DFT results

1. c-CCHCH2CH2CHCHCH2CH/Pt(111): rev-vdW-DF2 shortest adsorbate-to-substrate C–Pt bond distance 2.05 Å, longest C–C bond in the adsorbed species 1.53 Å